Calculated properties

compound	space group	system	theory	remark	result
stannite CuZn2InS4	I-42m	holes	HSE06+SOC	-	peak relaxation-time-normalized power factor at 300 K 17 ×10¹⁰ W/(m K² s); peak relaxation-time-normalized power factor at 600 K 48 ×10¹⁰ W/(m K² s); peak relaxation-time-normalized power factor at 900 K 74 ×10¹⁰ W/(m K² s)
delta′-SrSiO3	P21/c	p-type carriers	HSE06+SOC	The holes are so heavy that they may hop rather than move in bands, which the calculation assumes	Seebeck coefficient S at T = 900 K and doping concentration 1e+18 cm⁻³ 793 μV/K; Seebeck coefficient S at T = 900 K and doping concentration 1e+19 cm⁻³ 594 μV/K; Seebeck coefficient S at T = 900 K and doping concentration 1e+20 cm⁻³ 396 μV/K; Seebeck coefficient S at T = 900 K and doping concentration 1e+21 cm⁻³ 192 μV/K
Ba2Mn2Bi2O	P63/mmc	-	r2SCAN+rVV10	-	root-mean-square displacement of Ba along one axis at 298 K 0.106 angstrom; root-mean-square displacement of Mn along one axis at 298 K 0.104 angstrom; root-mean-square displacement of Bi along one axis at 298 K 0.102 angstrom; root-mean-square displacement of O along one axis at 298 K 0.108 angstrom
FeH6P3O6	R-3	-	r2SCAN+rVV10	-	maximum phonon wavenumber 2509 cm^-1; mean vibrational frequency 817 cm^-1; Debye temperature from the mean lattice vibrational frequency 1567 K; largest gap in the phonon spectrum 1234 cm^-1; energy of zero-point lattice vibrations 151.9 meV/atom; constant-volume specific heat capacity at 298 K 0.806 kJ/(kg K)